[PBE] Fe3In2 (R-3m), (0001) plane strained biaxially by +1%: average DOS within approximately ±0.2 eV of the Fermi level = 0.829 states/eV per atom, spin polarisation of the electronic states near the Fermi level = -47.03 %, highest spin magnetic moment among all atomic sites = 2.080 Bohr magnetons
[PBEsol] BaFe2HfO6 (P4/mmm): average DOS within approximately ±0.2 eV of the Fermi level = 0.518 states/eV per atom, spin polarisation of the electronic states near the Fermi level = -53.13 %, highest spin magnetic moment among all atomic sites = 1.692 Bohr magnetons
[revTPSS] Fe5Pt3 (Im-3m), using the Fe5Co3 cell parameters: average DOS within approximately ±0.2 eV of the Fermi level = 1.150 states/eV per atom, spin polarisation of the electronic states near the Fermi level = -71.47 %, highest spin magnetic moment among all atomic sites = 2.704 Bohr magnetons
[PBE+D3(BJ)] PtSn2 (I4/mmm), using the PtBi2 cell parameters: average DOS within approximately ±0.2 eV of the Fermi level = 0.550 states/eV per atom, average electron speed at the Fermi level = 7.652 10⁵ m/s
[PBE] Ge3C2 (Cm): average DOS within approximately ±0.2 eV of the Fermi level = 0.233 states/eV per atom
[rSCAN] Heusler Cu2CoSn (remark: not the ground state): average DOS within approximately ±0.2 eV of the Fermi level = 0.869 states/eV per atom, average electron speed at the Fermi level = 3.251 10⁵ m/s, spin polarisation of the electronic states near the Fermi level = -67.99 %, highest spin magnetic moment among all atomic sites = 1.460 Bohr magnetons
[r2SCAN] Ru5Rh (C2/m), (001) plane strained biaxially by +1.6%: average DOS within approximately ±0.2 eV of the Fermi level = 1.061 states/eV per atom, strain energy = 14.97 meV atom⁻¹, mean in-plane stress (negative in compression) = 10.83 GPa
[PBEsol] Sr2CuSbO6 (Fm-3m), +2% uniaxial strain along [001]: average DOS within approximately ±0.2 eV of the Fermi level = 0.308 states/eV per atom, highest spin magnetic moment among all atomic sites = 0.000 Bohr magnetons, strain energy = 0.642 meV atom⁻¹, axial stress under uniaxial loading (tensile positive) = 0.922 GPa
[WC] MnFe3 (P4/mmm): average DOS within approximately ±0.2 eV of the Fermi level = 1.022 states/eV per atom, average electron speed at the Fermi level = 2.499 10⁵ m/s, spin polarisation of the electronic states near the Fermi level = 42.11 %, highest spin magnetic moment among all atomic sites = 2.280 Bohr magnetons
[PBEsol] Zr2VN3 (Immm): average DOS within approximately ±0.2 eV of the Fermi level = 0.497 states/eV per atom, spin polarisation of the electronic states near the Fermi level = 23.13 %, highest spin magnetic moment among all atomic sites = 1.142 Bohr magnetons
[revPBE] WPtS2Se2 (P-3m1) (remark: doubtful): average DOS within approximately ±0.2 eV of the Fermi level = 0.196 states/eV per atom
[LDA] L21 Ni2MnSn, biaxially strained by +1.6% in the (111) plane, cell otherwise fixed: average DOS within approximately ±0.2 eV of the Fermi level = 0.703 states/eV per atom, average electron speed at the Fermi level = 4.051 10⁵ m/s, spin polarisation of the electronic states near the Fermi level = -30.48 %, highest spin magnetic moment among all atomic sites = 3.275 Bohr magnetons, strain energy = 8.121 meV atom⁻¹, mean in-plane stress (negative in compression) = 6.266 GPa